DFT results

tetragonal Mo3 W2 [I4/mmm] by GGA-PBEsol => average volume per atom 15.5 A^3/atom
Ag5Au3Sn [Imm2] by PET-OMAD-S (machine-learned potential) => average volume per atom 17.4 A^3/atom
triclinic Ag1 Cu1 Ni2 Pd2 [P-1] by GGA-PBEsol => average volume per atom 13.0 A^3/atom
triclinic Br1 Cl5 Hg1 In1 Tl1 [P1] by r²SCAN => average volume per atom 31.5 A^3/atom